DFT results

tetragonal Li$_2$CeCmMo$_4$O$_{16}$ in P$\bar{4}$, No. 81 / HSE06 / maximum magnitude of the sphere-integrated Cm moment: 6.50 μ_B / largest unsigned sphere-projected magnetic moment among cerium sites: 0.95 μ_B
rhombohedral EuAl$_2$As$_2$O$_7$ in R32, No. 155 / r2SCAN / Eu-site V$_{zz}$: -6.05 ×10²¹ V/m² / (V$_{xx}$ − V$_{yy}$)/V$_{zz}$ at the Eu site: 0.00 / Eu quadrupolar coupling magnitude: 132 MHz / highest NQR transition frequency for Eu: 39.6 MHz / Al-site V$_{zz}$: -1.55 ×10²¹ V/m² / (V$_{xx}$ − V$_{yy}$)/V$_{zz}$ at the Al site: 0.00
Ba₂AgN in R3m / r2SCAN+rVV10 / volume per atom: 28 Å³/atom
orthorhombic CsCeCuS$_3$ in Cmcm, No. 63 / r2SCAN+rVV10 / elastic constant C$_{44}$: 14.7 GPa / elastic constant C$_{55}$: 28.3 GPa / elastic constant C$_{66}$: 20.3 GPa